Calculated properties

We ran r2SCAN+U on Zn2Mn2Nb2O9 (zinc manganese niobium oxide) (P-3c1, #165) (temperature: 300 K) and found that its frequency below which heat is carried in 100 nm grains (50%) is 74 cm-1 and its frequency below which heat is carried in 100 nm grains (90%) is 296 cm-1.
When V2O2(CN2) (P-3m1, #164) (temperature: 600 K) is calculated with r2SCAN meta-GGA, the frequency below which heat is carried in 100 nm grains (50%) is 150 cm-1 and the frequency below which heat is carried in 100 nm grains (90%) is 311 cm-1.
We ran r2SCAN meta-GGA on LuAlO3 (Pnma) (at 300 K) and found that its frequency below which heat is carried in 100 nm grains (50%) is 87 cm-1 and its frequency below which heat is carried in 100 nm grains (90%) is 396 cm-1.
We ran r2SCAN+rVV10 on MnV2Se4S2 (R3m) (at 300 K) and found that its frequency below which heat is carried in 100 nm grains (50%) is 87 cm-1 and its frequency below which heat is carried in 100 nm grains (90%) is 156 cm-1.
We ran r2SCAN meta-GGA on K3VO(CO3)(O2)2 (Cm, #8) (temperature: 300 K) and found that its frequency below which heat is carried in 100 nm grains (50%) is 43 cm-1 and its frequency below which heat is carried in 100 nm grains (90%) is 103 cm-1.
We ran r2SCAN+rVV10 on SrBi2Se4 (strontium bismuth selenide) (R-3m, #166) (temperature: 300 K) and found that its frequency below which heat is carried in 100 nm grains (50%) is 44 cm-1 and its frequency below which heat is carried in 100 nm grains (90%) is 122 cm-1.
When NiAs-type manganese monoselenide (temperature: 300 K) is calculated with r2SCAN meta-GGA, the frequency below which heat is carried in 100 nm grains (50%) is 91 cm-1 and the frequency below which heat is carried in 100 nm grains (90%) is 154 cm-1.
When Ca3Lu4O9 (R3) (at 600 K) is calculated with r2SCAN meta-GGA, the frequency below which heat is carried in 100 nm grains (50%) is 54 cm-1 and the frequency below which heat is carried in 100 nm grains (90%) is 130 cm-1.